Computed values

Ca₄Bi₂O [I4/mmm] (under +1.5% shear between [100] and [001]) was studied in LDA, where its energy relative to the unstrained structure equals 0.446 meV/atom and its stress in shear equals 0.382 GPa.
SrCu₂SiS₄ [I4̄2m] (+3.6% biaxial (001) strain at constant perpendicular cell length) was studied in GGA-PBEsol, where its energy relative to the unstrained structure equals 27.14 meV/atom and its average in-plane normal stress (+ tensile, − compressive) equals 5.737 GPa.
Within GGA-PBEsol, Mg₃Zn₂O₅ [I4/mmm] (under +5.4% shear between [001] and [100]) is found to have an energy relative to the unstrained structure of 9.952 meV/atom and a stress in shear of 6.199 GPa.
Within GGA-PBEsol, InAlP₂ [R3m] (+2% isotropic strain within the (112̄0) plane) is found to have an energy relative to the unstrained structure of 8.406 meV/atom and an average in-plane normal stress (+ tensile, − compressive) of 2.906 GPa.
Within GFN1-xTB (tight binding), GeSi6C [P3m1] (+1.5% biaxial strain in the (0001) plane, other dimensions held) is found to have an energy relative to the unstrained structure of 6.427 meV/atom and an average in-plane normal stress (+ tensile, − compressive) of 3.539 GPa.
Rb₂Ag₂SeTe [P6̄m2] (-1% isotropic strain within the (101̄0) plane) was studied in LDA, where its energy relative to the unstrained structure equals 0.933 meV/atom and its average in-plane normal stress (+ tensile, − compressive) equals -0.551 GPa.
CdBeSSe [Pmn2₁] (+2.4% isotropic strain within the (001) plane) was studied in r²SCAN, where its energy relative to the unstrained structure equals 9.849 meV/atom and its average in-plane normal stress (+ tensile, − compressive) equals 3.053 GPa.
Within PET-OMat-S (machine-learned potential), Be₅Pt [F4̄3m] (-1.2% isotropic strain within the (001) plane) is found to have an energy relative to the unstrained structure of 3.532 meV/atom and an average in-plane normal stress (+ tensile, − compressive) of -5.467 GPa.
Within r²SCAN, Sc₃InN₄ [P4/mmm] (uniaxial strain ε = +0.5% along [001]) is found to have an energy relative to the unstrained structure of 0.229 meV/atom and a σ_uniaxial (tensile > 0) of 1.449 GPa.
Within r²SCAN, Sr₂TaNO₃ [Cmcm] (-1.2% isotropic strain within the (010) plane) is found to have an energy relative to the unstrained structure of 3.683 meV/atom and an average in-plane normal stress (+ tensile, − compressive) of -3.395 GPa.
skippenite (Bi2Se2Te) [R-3m] (-1.5% biaxial strain in the (0001) plane) was studied in LDA, where its energy relative to the unstrained structure equals 3.430 meV/atom and its average in-plane normal stress (+ tensile, − compressive) equals -1.250 GPa.
HfAuGa [F4̄3m] (+3% biaxial (001) strain at constant perpendicular cell length) was studied in PET-OMat-S (machine-learned potential), where its energy relative to the unstrained structure equals 29.82 meV/atom and its average in-plane normal stress (+ tensile, − compressive) equals 7.099 GPa.
Within MACE-MPA-0 (machine-learned potential), PtNiCuAl₃ [P3m1] (uniaxial strain ∥ [11̄00]: +2.4%, transverse dimensions constant) is found to have an energy relative to the unstrained structure of 5.213 meV/atom and a σ_uniaxial (tensile > 0) of 5.022 GPa.
Within LDA, PoCl [C2/m] (+0.75% isotropic strain within the (001) plane) (remark: doubtful: it relaxed to a cell whose proportions differ from the given one's by over 8%) is found to have an energy relative to the unstrained structure of 0.764 meV/atom and an average in-plane normal stress (+ tensile, − compressive) of 0.547 GPa.
ZrSi2CGe2 [Imm2] (+3% biaxial strain in the (100) plane, other dimensions held) was studied in HISS (remark: doubtful), where its energy relative to the unstrained structure equals 28.82 meV/atom.
Within GGA-PBEsol, InAl₃N₃As [R3m] (+1.5% isotropic strain within the (0001) plane) (remark: doubtful) is found to have an energy relative to the unstrained structure of 3.486 meV/atom.
Within vdW-DF3-opt1, delafossite YCuO₂ [R3̄m] (-1% isotropic strain within the (112̄0) plane) is found to have an energy relative to the unstrained structure of 2.873 meV/atom and an average in-plane normal stress (+ tensile, − compressive) of -2.675 GPa.
rock-salt YN [Fm3̄m] (under +2.4% shear between [001] and [110]) was studied in GGA-PBEsol, where its energy relative to the unstrained structure equals 3.269 meV/atom and its stress in shear equals 3.060 GPa.
c-BN (under +3% shear between [110] and [001]) was studied in GFN1-xTB (tight binding), where its energy relative to the unstrained structure equals 7.165 meV/atom and its stress in shear equals 13.00 GPa.
InAl₃N₃P [Pm] (-1.5% isotropic strain within the (001) plane) was studied in SevenNet-0+D3(BJ) (machine-learned potential), where its energy relative to the unstrained structure equals 3.475 meV/atom and its average in-plane normal stress (+ tensile, − compressive) equals -2.688 GPa.
Within LDA, Ge₂S₃Se [Pm] (-2% isotropic strain within the (100) plane) is found to have an energy relative to the unstrained structure of 9.407 meV/atom and an average in-plane normal stress (+ tensile, − compressive) of -3.895 GPa.
Within CHGNet 0.3.0 (machine-learned potential), Be₂SSe [P4̄m2] (uniaxial strain ∥ [110]: +1.6%, transverse dimensions constant) is found to have an energy relative to the unstrained structure of 1.358 meV/atom and a σ_uniaxial (tensile > 0) of 1.512 GPa.
B1 AlN (uniaxial strain ε = +1.6% along [111]) was studied in MEAM (force field), where its energy relative to the unstrained structure equals 4.104 meV/atom and its σ_uniaxial (tensile > 0) equals 9.542 GPa.
Within rev-vdW-DF2, CdI2-type HfS₂ (uniaxial strain ∥ [11̄00]: +3%, transverse dimensions constant) is found to have an energy relative to the unstrained structure of 8.154 meV/atom and a σ_uniaxial (tensile > 0) of 4.004 GPa.
GaAl2N3 [P3m1] (-3% uniaxial strain along [0001], other dimensions held) was studied in GGA-PBEsol, where its energy relative to the unstrained structure equals 13.63 meV/atom and its σ_uniaxial (tensile > 0) equals -13.19 GPa.
cristobalite-type AlPO4 [I-4] (+2.25% uniaxial strain along [100], other dimensions held) was studied in GAM, where its energy relative to the unstrained structure equals 1.128 meV/atom and its σ_uniaxial (tensile > 0) equals 1.663 GPa.
Within BEEF-vdW, Zr₂SnPtSe₈ [P3m1] (+1% isotropic strain within the (0001) plane) is found to have an energy relative to the unstrained structure of 2.006 meV/atom and an average in-plane normal stress (+ tensile, − compressive) of 1.165 GPa.
L12 Mn3Ge [Pm-3m] (-1.2% uniaxial strain along [001]) was studied in LAK (remark: doubtful), where its energy relative to the unstrained structure equals 0.066 meV/atom and its σ_uniaxial (tensile > 0) equals -0.207 GPa.
Within GGA-PBEsol, CaMgSeS [Amm2] (-3.6% uniaxial strain along [010]) is found to have an energy relative to the unstrained structure of 6.246 meV/atom and a σ_uniaxial (tensile > 0) of -2.421 GPa.
Within PET-MAD-S 1.6 (machine-learned potential), Mo₂RhCo [Pmmm] (uniaxial strain ε = +1.2% along [001]) is found to have an energy relative to the unstrained structure of 1.953 meV/atom and a σ_uniaxial (tensile > 0) of 3.631 GPa.
K2NiF4-type Rb₂MgF₄ (uniaxial strain ε = +1% along [100]) was studied in MACE-MPA-0 (machine-learned potential), where its energy relative to the unstrained structure equals 0.315 meV/atom and its σ_uniaxial (tensile > 0) equals 0.581 GPa.
Within r²SCAN, B₃P₂Sb [Imm2] (uniaxial strain ε = +2.4% along [100]) is found to have an energy relative to the unstrained structure of 7.331 meV/atom and a σ_uniaxial (tensile > 0) of 7.170 GPa.